At the DD-PBE0 on HSE06 geometries level, an interstitial W atom in monoclinic HfO₂ [P2₁/c, no. 14] (charge +3, spin 1/2, about C1 symmetry, nucleus: O with 1 W at 2.05 Å and 3 Hf at 2.17 to 2.19 Å, 2.05 Å from the atom with the most spin) (remark: the sign means little, as η is near 1) shows an eQV_zz/h at the ¹⁷O nucleus of 3.03 MHz.
At the r2SCAN on HSE06 geometries level, Sn incorporated on the Si sublattice in α-quartz SiO₂ (charge -1, spin 1/2, about C1 symmetry, nucleus: O with 1 Si at 1.59 Å and 1 Sn at 2.07 Å, 2.07 Å from the atom with the most spin) (remark: a lower, rearranged state exists) shows an eQV_zz/h at the ¹⁷O nucleus of 3.53 MHz and a spin-up minus spin-down electron count in the atom's Voronoi cell of 0.189 electrons.